Computed values

Sc3SiTe2 (No. 71) by PBEsol => formation energy -1.08 eV/atom
CuAu-I-type MnIr, sheared by +3.6% between the [110] and [001] axes by HSE06 => density of states within about 0.4 eV of the Fermi level 0.780 states/eV per atom, largest spin moment on one atom 4.181 μB, energy relative to the unstrained cell 6.721 meV/atom, shear stress 4.132 GPa
Ga4MgO7 (No. 15) by PBEsol => transverse speed of sound in a polycrystal 3.054 km/s, elastic Debye temperature 441.9 K
Ga3Ti2Hf (No. 164) by PBEsol => volume 16.3 Å³/atom